compound, space group, case, theory, result
V5Pt, Cmmm, -, DFT-HSE06, "DOS within ~0.2 eV of EF 0.423 states/eV per atom; Hill shear modulus 90.49 GPa; modulus of elasticity (Hill average) 241.1 GPa; VRH Poisson's ratio 0.332; speed of sound (longitudinal, polycrystalline) 6.177 km/s; polycrystalline shear wave velocity 3.097 km/s"
BaFeP2Rh, I-4m2, +0.5% uniaxial strain along [001], BLYP, DOS within ~0.2 eV of EF 0.435 states/eV per atom
CN4Ru2W3, P3m1, -, r2SCAN+rVV10, magnetization M 0.14 μ_B/atom
InMgSc2, Cmcm, -, PET-OMAD-S (machine-learned potential), V/N 21.8 Å3/atom